| formula | symmetry | theory | net magnetic moment μ [μ_B/atom] |
|---|---|---|---|
| KMgCoCl5 | C2/c | r2SCAN+U+rVV10 | 0.00 |
| Li4ZnMnO6 | C2 | r2SCAN+U | 0.00 |
| Li4VTe3O12 | P2 | r2SCAN | 0.00 |
| Ba6Y2Co4O15 | P2/c | r2SCAN+U | 0.00 |
| K6MnTe4 | P63mc | r2SCAN+rVV10 | 0.00 |
| PtCrSe4 | C2/m | r2SCAN+rVV10 | 0.00 |
| BaNi2In | Cmcm | r2SCAN | 0.17 |
| Ca8In2Sn | C2/m | r2SCAN | 0.13 |
| Sr8PdGa2 | C2/m | r2SCAN | 0.05 |
| Ti4Pt2O | Fd-3m | r2SCAN | 0.14 |
| Bi2Cu(SeO3)4 | P21/c | r2SCAN | 0.00 |
| Co4GaGe3 | R3 | r2SCAN | 0.38 |
| Mn4FeZnN2 | P-6m2 | r2SCAN | 0.00 |
| Ti2Ni5Rh | Pbam | r2SCAN | 0.07 |
| YScNpO6 | P-31c | r2SCAN | 0.11 |
| Na3Sc2TiTe6 | C2/m | r2SCAN+rVV10 | 0.00 |
| Fe2RhIr9 | P4/mmm | r2SCAN | 0.00 |
| Na2Mn3Cl8 | C2/m | r2SCAN+U | 0.00 |
| Zn2(O2)(SeO4)2 | P21/c | r2SCAN | 0.07 |
| α-CeAl3 | P63/mmc | r2SCAN | 0.00 |
| CrPt6Al | P4/mmm | r2SCAN | 0.38 |
| Mn3VI8 | R-3m | r2SCAN+U+rVV10 | 0.00 |
| Ce5YP6 | C2/m | r2SCAN | 0.37 |
| NaTlPuBr6 | P-31c | r2SCAN+rVV10 | 0.44 |